Mo3Ni (space group Pm-3n) / DFT-r2SCAN / density 9.999 g/cm³ / mean distance to the nearest neighbour 2.504 Å / lattice constant a 4.864 Å / mean distance from Ni to its 12 nearest neighbours 2.719 Å
LiZrCu3Au (space group R3m) / DFT-r2SCAN / density 8.972 g/cm³ / mean distance to the nearest neighbour 2.623 Å / lattice constant a 4.941 Å / lattice constant c 12.76 Å / mean distance from Cu to its 6 nearest neighbours 2.500 Å / mean distance from Au to its 6 nearest neighbours 2.560 Å
InGaAl6As6BiSb (space group Cm) / DFT-r2SCAN / density 4.609 g/cm³ / mean distance to the nearest neighbour 2.503 Å / lattice constant a 28.25 Å / lattice constant b 4.141 Å / lattice constant c 7.173 Å / β of the conventional cell 104.7 °
Al3Ga3S6Te2Se (space group Cm) / DFT-HSE06 / density 3.693 g/cm³ / mean distance to the nearest neighbour 2.338 Å / lattice constant a 13.15 Å / lattice constant b 11.22 Å / lattice constant c 5.462 Å / β of the conventional cell 114.4 °